Q: What does DFT-PBEsol give for the (010) surface of Hf3Re in Immm?
A: The surface energy is 2.1 J/m2.

Q: What does DFT-r2SCAN give for the LiNbO3-type magnesium titanium trioxide(10-14) surface in R3c (remark: may be polar)?
A: The surface energy is 2.6 J/m2.